Relaxed structures from a DFT study of Mn on Ga's site at the As core of the perfect 60° dislocation in GaAs (F-43m)

They can include metastable forms and reference structures, such as a clean host or a free molecule. Learned potentials proposed many of the starting structures, and made any amorphous part.

The defect in the dipole's cell (As288Ga287Mn, charge -2, net moment 4 μB), relaxed in r2SCAN:
576
Lattice="18.9511 -19.7375 -0.8986 22.6495 19.7375 0.508 0 0 16.0337" pbc="T T T"
As 24.815 -0.427 -0.229
As 23.012 -3.705 0.01
Ga 18.327 -2.879 -0.003
Ga 25.317 -2.864 0.011
Ga 23.179 -6.168 0.141
As 16.092 -3.755 0.083
As 20.664 -16.863 0.204
Ga 23.054 -16.038 0.187
As 23.2 -13.564 0.233
As 25.607 -10.262 0.235
Ga 20.931 -9.453 0.221
As 20.873 -6.992 0.162
As 27.957 -6.91 0.207
Ga 16.265 -6.194 0.222
As 30.34 -3.428 0.183
Ga 16.131 -16.038 0.264
As 16.282 -13.583 0.325
Ga 25.559 -12.751 0.257
Ga 18.587 -12.744 0.263
As 18.627 -10.287 0.265
Ga 27.954 -9.427 0.273
Ga 30.299 -5.979 0.277
Ga 14.069 -9.481 0.385
As 14.009 -7.059 0.388
Ga 11.65 -3.035 0.435
As 11.162 -0.666 0.445
As 11.787 -10.294 0.51
Ga 32.88 -2.732 0.492
Ga 9.476 -6.37 0.623
As 7.163 -7.052 0.726
As 9.469 -3.992 0.741
As 40.432 -0.437 0.66
As 33.519 -0.316 0.721
Ga 35.925 0.44 0.678
As 36.471 2.864 0.834
Ga 5.176 -2.854 0.869
Ga 1.204 0.439 1.04
Ga 32.136 3.963 1.011
Ga 34.445 7.037 0.961
As 5.714 -0.44 1.057
Ga 8.153 0.306 1.069
As 8.827 2.74 1.142
As 32.132 6.353 1.064
As 29.896 3.117 1.167
Ga 29.815 10.28 1.167
Ga 11.347 3.446 1.264
As 11.316 6.006 1.251
Ga 13.648 6.926 1.329
Ga 27.56 7.081 1.253
As 13.657 9.449 1.277
As 27.521 9.499 1.265
Ga 25.333 13.593 1.341
Ga 25.446 3.742 1.415
As 18.404 6.153 1.41
As 25.312 6.188 1.358
Ga 20.709 6.983 1.407
As 20.669 9.444 1.379
Ga 16 10.274 1.35
Ga 22.974 10.283 1.354
As 23.029 12.739 1.381
As 16.063 12.761 1.354
Ga 18.423 13.558 1.397
As 25.506 16.042 1.418
As 14.45 -0.547 1.541
As 16.249 2.834 1.463
As 23.208 2.863 1.507
Ga 18.549 3.686 1.494
As 18.623 16.021 1.456
Ga 20.996 16.865 1.465
As 21.356 -0.438 1.749
Ga 16.672 0.384 1.674
Ga 23.612 0.422 1.733
As 28.271 -0.352 1.775
As 19.515 -3.716 2.023
Ga 21.789 -2.878 1.984
Ga 30.278 0.89 2.035
As 26.602 -3.649 2.059
Ga 14.932 -2.928 2.075
Ga 28.95 -2.76 2.118
Ga 19.552 -16.027 2.216
Ga 22.049 -12.74 2.237
As 22.096 -10.271 2.228
Ga 24.424 -9.446 2.228
As 17.42 -7.016 2.226
As 24.386 -6.971 2.163
Ga 19.697 -6.171 2.158
Ga 26.713 -6.128 2.186
As 17.212 -16.884 2.255
As 19.717 -13.566 2.261
Ga 15.185 -12.733 2.344
As 29.119 -10.312 2.295
Ga 17.486 -9.462 2.275
As 31.475 -6.881 2.311
As 15.201 -10.298 2.374
Ga 12.875 -6.275 2.418
As 12.758 -3.866 2.413
Ga 10.642 -9.527 2.539
Ga 33.853 -6.118 2.453
As 34.018 -3.636 2.502
As 10.617 -7.131 2.597
Ga 36.452 -2.862 2.566
As 36.982 -0.433 2.673
Ga 39.359 0.42 2.671
Ga 6.078 -6.204 2.754
Ga 8.47 -3.095 2.788
Ga 32.57 0.718 2.766
As 6.163 -3.774 2.851
Ga 35.464 3.779 2.859
As 35.544 6.203 2.942
As 2.276 -0.415 3.04
As 33.172 3.077 2.981
As 9.062 -0.73 3.108
Ga 4.66 0.433 3.06
As 5.217 2.863 3.103
Ga 7.666 3.621 3.135
Ga 30.995 7.112 3.093
As 30.966 9.513 3.148
Ga 28.764 3.909 3.186
As 7.763 6.117 3.164
As 28.714 6.317 3.241
Ga 10.142 6.894 3.234
As 12.665 2.701 3.306
Ga 12.487 10.326 3.261
Ga 26.394 10.311 3.284
As 26.427 12.745 3.329
Ga 13.141 0.227 3.419
As 26.598 2.915 3.425
Ga 14.982 3.632 3.425
As 14.876 6.121 3.357
As 21.882 6.161 3.416
Ga 17.202 6.965 3.4
Ga 24.161 7.008 3.366
As 17.179 9.444 3.363
As 24.113 9.457 3.351
Ga 19.507 10.264 3.382
As 19.572 12.729 3.398
Ga 21.901 13.566 3.395
Ga 24.436 16.891 3.437
As 19.763 2.859 3.523
Ga 22.037 3.704 3.496
As 22.099 16.023 3.459
As 17.899 -0.446 3.724
Ga 20.156 0.412 3.715
Ga 27.042 0.496 3.728
As 24.815 -0.427 3.78
As 23.011 -3.703 4.019
Ga 18.334 -2.88 4.009
Ga 25.317 -2.864 4.019
Ga 23.177 -6.166 4.15
As 16.101 -3.757 4.097
As 20.656 -16.861 4.215
Ga 23.039 -16.03 4.214
As 23.196 -13.561 4.244
As 25.608 -10.272 4.241
Ga 20.93 -9.455 4.231
As 20.873 -6.992 4.171
As 27.956 -6.915 4.214
Ga 16.269 -6.196 4.233
As 30.339 -3.43 4.19
Ga 16.132 -16.037 4.274
As 16.282 -13.582 4.335
Ga 25.56 -12.766 4.264
Ga 18.587 -12.743 4.273
As 18.626 -10.287 4.275
Ga 27.953 -9.434 4.28
Ga 30.298 -5.982 4.285
Ga 14.073 -9.487 4.397
As 14.016 -7.066 4.404
Ga 11.647 -3.026 4.433
As 11.147 -0.65 4.414
As 11.79 -10.3 4.517
Ga 32.879 -2.733 4.5
Ga 9.477 -6.377 4.628
As 7.163 -7.053 4.734
As 9.472 -3.997 4.749
As 40.434 -0.436 4.665
As 33.517 -0.316 4.729
Ga 35.923 0.441 4.687
As 36.471 2.865 4.843
Ga 5.175 -2.857 4.882
Ga 1.205 0.44 5.05
Ga 32.135 3.961 5.019
Ga 34.447 7.033 4.968
As 5.708 -0.44 5.074
Ga 8.134 0.327 5.074
As 32.132 6.352 5.072
As 8.825 2.743 5.151
As 29.896 3.115 5.175
Ga 29.816 10.278 5.175
Ga 11.358 3.444 5.277
As 11.315 6.002 5.26
Ga 13.648 6.923 5.338
Ga 27.561 7.08 5.262
As 13.656 9.447 5.285
As 27.521 9.499 5.273
Ga 25.447 3.742 5.424
As 18.403 6.152 5.418
As 25.313 6.188 5.366
Ga 20.709 6.982 5.415
As 20.669 9.444 5.387
Ga 16 10.273 5.358
Ga 22.973 10.282 5.362
As 23.028 12.739 5.389
As 16.063 12.76 5.362
Ga 18.423 13.558 5.405
Ga 25.333 13.592 5.35
As 25.505 16.042 5.427
As 16.25 2.834 5.473
As 23.209 2.863 5.516
Ga 18.55 3.685 5.502
As 18.623 16.021 5.463
Ga 20.997 16.865 5.472
As 14.447 -0.547 5.551
Ga 16.672 0.384 5.679
Ga 23.613 0.422 5.743
As 21.358 -0.438 5.761
As 28.27 -0.353 5.783
As 19.517 -3.716 6.036
Ga 21.791 -2.878 5.995
Ga 30.278 0.889 6.044
As 26.601 -3.65 6.067
Ga 14.93 -2.93 6.083
Ga 28.95 -2.761 6.125
Ga 19.551 -16.027 6.232
As 22.096 -10.271 6.238
Ga 24.424 -9.447 6.233
As 17.42 -7.015 6.239
As 24.386 -6.971 6.168
Ga 19.698 -6.171 6.169
Ga 26.713 -6.128 6.193
As 17.212 -16.884 6.265
As 19.717 -13.566 6.271
Ga 22.048 -12.739 6.252
As 29.119 -10.314 6.303
Ga 17.486 -9.461 6.286
As 31.475 -6.882 6.319
Ga 15.185 -12.734 6.355
As 15.202 -10.299 6.387
Ga 12.872 -6.266 6.424
As 12.749 -3.855 6.419
Ga 10.644 -9.534 6.544
Ga 33.853 -6.118 6.461
As 34.018 -3.637 6.51
As 10.62 -7.139 6.599
Ga 36.453 -2.862 6.574
As 36.983 -0.433 6.68
Ga 39.36 0.419 6.678
Ga 6.076 -6.208 6.763
Ga 8.462 -3.102 6.793
Ga 32.57 0.719 6.775
As 6.157 -3.779 6.862
Ga 35.464 3.78 6.869
As 2.272 -0.416 7.049
As 33.171 3.077 6.99
As 35.543 6.205 6.953
As 9.052 -0.736 7.085
Ga 4.653 0.43 7.084
As 5.216 2.859 7.116
Ga 30.995 7.111 7.101
Ga 7.666 3.613 7.16
Ga 28.764 3.908 7.194
As 7.764 6.111 7.175
As 28.714 6.316 7.249
Ga 10.141 6.892 7.246
As 30.967 9.511 7.155
As 12.667 2.702 7.32
Ga 12.487 10.325 7.269
Ga 26.393 10.309 7.293
As 26.425 12.743 7.338
Ga 13.141 0.225 7.431
As 26.598 2.914 7.434
Ga 14.982 3.634 7.434
As 14.876 6.123 7.366
As 21.881 6.16 7.424
Ga 17.203 6.966 7.409
Ga 24.16 7.007 7.374
As 17.178 9.444 7.371
As 24.112 9.456 7.359
Ga 19.507 10.264 7.391
As 19.571 12.729 7.406
Ga 21.9 13.565 7.403
Ga 24.433 16.89 7.447
As 19.763 2.859 7.531
Ga 22.037 3.703 7.504
As 22.097 16.022 7.466
As 17.892 -0.445 7.734
Ga 20.151 0.411 7.724
Ga 27.042 0.496 7.737
As 24.816 -0.428 7.789
As 23.012 -3.705 8.028
Ga 18.329 -2.879 8.018
Ga 25.318 -2.865 8.028
As 16.094 -3.752 8.11
As 20.663 -16.864 8.227
Ga 23.053 -16.038 8.238
As 25.608 -10.265 8.245
Ga 20.931 -9.453 8.24
As 20.874 -6.992 8.181
As 27.957 -6.911 8.221
Ga 16.265 -6.192 8.243
Ga 23.179 -6.168 8.158
As 30.34 -3.428 8.198
Ga 16.131 -16.038 8.284
As 16.282 -13.583 8.344
As 23.2 -13.564 8.255
Ga 25.56 -12.756 8.27
Ga 18.587 -12.744 8.284
As 18.627 -10.287 8.285
Ga 27.954 -9.429 8.287
Ga 30.299 -5.979 8.292
Ga 14.069 -9.481 8.406
As 14.01 -7.058 8.413
Ga 11.636 -3.016 8.443
As 11.132 -0.64 8.403
As 11.786 -10.293 8.531
Ga 32.88 -2.733 8.508
Ga 9.478 -6.389 8.627
As 7.161 -7.058 8.741
As 9.472 -4.015 8.743
As 40.431 -0.437 8.673
As 33.519 -0.316 8.738
Ga 35.925 0.44 8.695
Ga 5.171 -2.86 8.895
As 36.47 2.865 8.852
Ga 32.135 3.963 9.028
Ga 34.445 7.038 8.98
As 5.705 -0.447 9.084
Ga 8.147 0.296 9.079
Ga 1.202 0.439 9.061
As 32.131 6.354 9.082
As 8.83 2.727 9.165
As 29.896 3.117 9.184
Ga 29.814 10.275 9.182
Ga 11.35 3.444 9.288
As 11.316 6.004 9.271
Ga 13.648 6.926 9.348
Ga 27.559 7.078 9.27
As 13.657 9.449 9.294
As 27.52 9.496 9.281
Ga 25.446 3.74 9.432
As 18.404 6.153 9.426
As 25.312 6.186 9.374
Ga 20.709 6.982 9.423
As 20.668 9.444 9.395
Ga 16.001 10.274 9.367
Ga 22.972 10.281 9.37
As 23.026 12.737 9.397
As 16.063 12.761 9.37
Ga 18.423 13.558 9.413
Ga 25.33 13.59 9.359
As 25.501 16.039 9.435
As 16.249 2.837 9.482
As 23.208 2.862 9.524
Ga 18.55 3.686 9.51
As 18.623 16.021 9.471
Ga 20.996 16.864 9.481
As 14.43 -0.535 9.573
Ga 16.66 0.387 9.688
As 21.356 -0.439 9.769
As 28.272 -0.352 9.792
Ga 23.612 0.421 9.751
As 19.515 -3.716 10.043
Ga 21.79 -2.879 10.003
As 26.603 -3.649 10.075
Ga 14.917 -2.92 10.093
Ga 28.951 -2.76 10.134
Ga 30.279 0.891 10.053
Ga 19.552 -16.029 10.239
As 22.097 -10.27 10.246
Ga 24.426 -9.448 10.242
As 17.419 -7.014 10.246
As 24.388 -6.972 10.178
Ga 19.697 -6.17 10.177
Ga 26.715 -6.128 10.202
As 17.212 -16.885 10.274
As 19.719 -13.568 10.279
Ga 22.051 -12.738 10.259
As 29.121 -10.302 10.309
Ga 17.485 -9.461 10.294
As 31.477 -6.876 10.326
Ga 15.184 -12.733 10.363
As 15.201 -10.297 10.394
Ga 12.864 -6.256 10.434
As 12.736 -3.843 10.432
Ga 33.855 -6.115 10.47
As 34.02 -3.634 10.519
Ga 10.64 -9.52 10.558
As 10.61 -7.123 10.617
Ga 36.455 -2.861 10.583
As 36.984 -0.433 10.689
Ga 39.362 0.418 10.688
Ga 6.068 -6.215 10.769
Ga 8.453 -3.13 10.779
Ga 32.571 0.719 10.783
As 6.145 -3.795 10.872
Ga 35.463 3.78 10.877
As 33.171 3.078 10.999
As 35.543 6.205 10.961
As 8.94 -0.783 11.096
As 2.272 -0.418 11.053
Ga 4.663 0.409 11.113
As 5.244 2.847 11.132
Ga 30.995 7.114 11.11
Ga 7.706 3.632 11.187
Ga 28.764 3.91 11.203
As 7.768 6.13 11.174
As 30.965 9.515 11.166
As 12.66 2.72 11.337
As 28.713 6.318 11.258
Ga 10.145 6.907 11.253
Ga 12.49 10.333 11.277
Ga 26.39 10.304 11.3
As 26.419 12.735 11.346
Ga 13.089 0.235 11.444
As 26.598 2.915 11.442
Ga 14.977 3.637 11.441
As 14.879 6.128 11.375
As 21.879 6.159 11.433
Ga 17.204 6.968 11.416
Ga 24.158 7.004 11.382
As 17.18 9.446 11.38
As 24.109 9.453 11.367
Ga 19.508 10.265 11.399
As 19.571 12.73 11.415
Ga 21.9 13.565 11.412
As 19.76 2.858 11.54
Ga 22.035 3.702 11.513
As 22.096 16.022 11.474
Ga 24.432 16.89 11.456
As 17.889 -0.445 11.739
Ga 20.148 0.411 11.732
Ga 27.042 0.496 11.745
As 24.816 -0.427 11.797
As 23.012 -3.705 12.036
Ga 18.327 -2.879 12.024
Ga 25.318 -2.864 12.036
As 16.091 -3.752 12.113
As 20.665 -16.865 12.232
Ga 23.055 -16.037 12.23
Ga 20.931 -9.453 12.247
As 20.874 -6.992 12.188
As 27.958 -6.91 12.231
Ga 16.263 -6.192 12.249
Ga 23.179 -6.168 12.166
As 30.34 -3.427 12.207
Ga 16.131 -16.038 12.291
As 23.203 -13.563 12.26
Ga 25.565 -12.76 12.279
Ga 18.588 -12.744 12.29
As 18.627 -10.287 12.292
As 25.61 -10.267 12.256
Ga 27.955 -9.428 12.296
Ga 30.3 -5.978 12.301
As 16.282 -13.583 12.351
Ga 14.069 -9.48 12.412
As 14.008 -7.058 12.417
Ga 11.606 -2.993 12.447
As 11.042 -0.63 12.372
As 11.786 -10.293 12.537
Ga 32.881 -2.732 12.517
Ga 9.469 -6.36 12.651
As 40.436 -0.437 12.683
As 33.519 -0.315 12.746
Ga 35.925 0.441 12.704
As 7.159 -7.052 12.751
As 9.445 -3.982 12.776
Ga 5.144 -2.859 12.9
As 36.47 2.865 12.86
Ga 32.135 3.963 13.036
Ga 34.445 7.038 12.987
As 5.733 -0.496 13.078
Ga 1.21 0.435 13.068
Mn 8.152 0.402 13.115
As 32.131 6.354 13.09
As 8.909 2.811 13.18
As 29.896 3.117 13.192
Ga 29.814 10.281 13.193
Ga 11.35 3.515 13.292
As 11.339 6.051 13.279
Ga 27.559 7.081 13.279
As 13.666 9.467 13.303
As 27.52 9.498 13.29
Ga 25.446 3.741 13.441
As 18.402 6.151 13.435
As 25.312 6.188 13.383
Ga 13.662 6.952 13.356
Ga 20.707 6.98 13.432
As 20.666 9.441 13.404
Ga 16.007 10.283 13.375
Ga 22.97 10.278 13.38
As 23.022 12.732 13.407
As 16.067 12.768 13.379
Ga 18.426 13.562 13.422
Ga 25.325 13.582 13.368
As 25.489 16.025 13.445
As 16.244 2.836 13.49
As 23.208 2.862 13.533
Ga 18.545 3.684 13.519
As 18.625 16.023 13.481
Ga 20.998 16.866 13.49
As 14.422 -0.542 13.561
Ga 16.651 0.385 13.69
As 21.356 -0.439 13.775
As 28.271 -0.352 13.801
Ga 23.612 0.422 13.759
As 19.515 -3.716 14.05
Ga 21.789 -2.879 14.01
As 26.602 -3.649 14.084
Ga 14.915 -2.924 14.096
Ga 28.951 -2.759 14.143
Ga 30.279 0.89 14.06
Ga 19.552 -16.029 14.242
As 24.388 -6.972 14.186
Ga 19.696 -6.17 14.184
Ga 26.714 -6.127 14.211
As 17.212 -16.884 14.281
As 19.719 -13.567 14.286
Ga 22.051 -12.738 14.263
As 22.097 -10.27 14.253
As 29.122 -10.3 14.322
Ga 17.485 -9.461 14.3
Ga 24.426 -9.448 14.25
As 17.419 -7.015 14.252
As 31.477 -6.876 14.337
Ga 15.184 -12.733 14.37
As 15.201 -10.298 14.4
Ga 12.864 -6.257 14.437
As 12.732 -3.845 14.422
Ga 33.855 -6.115 14.479
As 34.02 -3.634 14.528
Ga 10.64 -9.523 14.564
As 10.611 -7.126 14.623
Ga 36.455 -2.861 14.592
As 36.985 -0.433 14.698
Ga 39.362 0.419 14.696
Ga 6.083 -6.193 14.781
Ga 8.47 -3.033 14.831
Ga 32.57 0.719 14.791
As 6.171 -3.765 14.875
Ga 35.463 3.781 14.885
As 33.171 3.078 15.007
As 35.542 6.205 14.968
As 9.127 -0.682 15.138
As 2.273 -0.42 15.07
Ga 4.669 0.408 15.054
As 5.245 2.848 15.119
Ga 7.703 3.646 15.146
Ga 30.995 7.113 15.119
Ga 28.764 3.91 15.211
As 7.767 6.139 15.199
As 30.965 9.514 15.174
As 12.658 2.713 15.327
As 28.713 6.317 15.267
Ga 10.145 6.91 15.262
Ga 12.49 10.334 15.287
Ga 26.395 10.314 15.31
Ga 13.123 0.232 15.448
As 14.878 6.126 15.382
As 21.881 6.161 15.441
Ga 17.203 6.967 15.427
Ga 24.16 7.008 15.391
As 17.179 9.445 15.389
As 24.114 9.458 15.376
Ga 19.507 10.264 15.408
As 19.571 12.729 15.424
As 26.431 12.748 15.355
Ga 21.899 13.565 15.421
As 19.761 2.859 15.548
As 26.598 2.915 15.451
Ga 14.974 3.634 15.452
Ga 22.036 3.703 15.521
As 22.096 16.021 15.486
Ga 24.431 16.89 15.464
As 17.888 -0.445 15.743
Ga 20.147 0.41 15.737
Ga 27.042 0.496 15.753
